First-principles data

Formula; Space group; Functional; Result
Cu₂NiO₃; No. 15; r2SCAN meta-GGA; formation energy -0.86 eV per atom
Ni₂Be₂As; No. 164; GGA-PBE; formation energy -0.10 eV per atom
LiEuSb; No. 187; r2SCAN meta-GGA; "density 5.73 g/cm³; energy above competing phases 113 meV/atom; cohesive energy 3.10 eV/atom; states at Fermi level 0.48 per eV per atom"
Ba₂AuAs; No. 225; r2SCAN+rVV10; bulk modulus 42 GPa